Calculated properties

Compound; Symmetry; Case; Theory; Mean isomer shift against Ru metal [mm/s]
Sc2ZrRu3 intermetallic; P-3m1, No. 164; ruthenium-99 Mössbauer spectra; DFT-r2SCAN; -0.10
samarium ruthenium germanide Sm2Ru3Ge5; Ibam, No. 72; ruthenium-99 Mössbauer spectra; DFT-r2SCAN; -0.45